crystal; functional; width of the hyperbolic range of photon energy [eV]; chroma C*; lightness L*; redness a*; yellowness b*; least plasma energy over polarisations [eV]
MgZn2-type BaMg₂; r2SCAN; 0.00; 3; 82; 3; 2; 1.96